According to DFT-r2SCAN, a pair of substitutional nickel (replacing ruthenium) and interstitial oxygen atoms in Ru in P63/mmc, hexagonal (cell with 96 lattice sites, defect–defect distance 2.83 Å, 3 bridging host atoms, O 4-fold coordinated to Ru) has a change in the relaxation volume on pairing of 0.2 Å³, a largest displacement of a host atom of 0.38 Å, a Bader charge of Ni of 0.02 e, a shortest Ni-Ru distance of 2.60 Å, a displacement of Ni off the lattice site of 0.05 Å and a Bader charge of O of -0.96 e.